formula & space group & theory & cell volume per atom [Å^3/atom] \\
\hline
orthorhombic BaTi4O9 (BT4) & Pmmn & PBEsol & 12 \\
trigonal BInP2 & P3m1 & PBEsol & 18 \\